Calculated properties

a-SiO2 with an OH site density of 4.1 sites/nm², reaction [C2F3O2]* + Mo(CO)6 → [C2F3O2]Mo(CO)5* + CO at a full inhibitor layer of CF3COOH (bound by CF3COOH + OH* → C2O2F3* + H2O; 3.4 per nm²), less one molecule per cell,, 1.45 nm² surface unit cell, gas-phase pressure of 10 Pa | transition-state theory on ωB97M-V//r²SCAN+rVV10 (remark: not checked against measurements; an unconfirmed saddle; one patch of a glass that a learned potential made; the separated products may be too high; the slab has a lower form; with estimated vibrations) | log10(net TOF / s⁻¹) at 150 °C, without competing reactions -9.7 | log10(net TOF / s⁻¹) at 250 °C, without competing reactions -7.8 | log10(net TOF / s⁻¹) at 350 °C, without competing reactions -6.5